CuAu-ordered InGaSb2 [P-4m2], -1.6% uniaxial strain along [100] by PBEsol -> strain energy per atom 1.624 meV per atom, uniaxial stress (+ tensile, − compressive) -1.057 GPa
Co3NiCu4 [C2], biaxial ε∥ = +0.5%, (100) plane by EAM (force field) -> strain energy per atom 0.516 meV per atom, average in-plane stress (tensile positive) 1.427 GPa
Si3Ge3N8 [Pm], +2.25% biaxial strain in the (010) plane, other dimensions held by PBEsol (remark: doubtful) -> strain energy per atom 17.08 meV per atom
WO3 [Pm-3m], -2% uniaxial strain along [110] by PET-OMAD-S (machine-learned potential) -> strain energy per atom 3.745 meV per atom, uniaxial stress (+ tensile, − compressive) -4.181 GPa
ZrVP [Pnma], biaxially strained by -1.5% in the (100) plane, cell otherwise fixed by SevenNet-l3i5 (machine-learned potential) -> strain energy per atom 9.356 meV per atom, average in-plane stress (tensile positive) -6.734 GPa
BaAu5 [P6/mmm], under uniaxial strain of +1.5% in the [1-100] direction by PBEsol -> strain energy per atom 0.302 meV per atom, uniaxial stress (+ tensile, − compressive) 0.471 GPa
VNbO4 [Cmmm], biaxially strained by +1% in the (100) plane, cell otherwise fixed by PET-OMat-S (machine-learned potential) -> strain energy per atom 3.641 meV per atom, average in-plane stress (tensile positive) 4.811 GPa
ScSr2TaO6 [Pmm2], +1.5% uniaxial strain along [100] by PET-OMat-S (machine-learned potential) -> strain energy per atom 2.492 meV per atom, uniaxial stress (+ tensile, − compressive) 3.864 GPa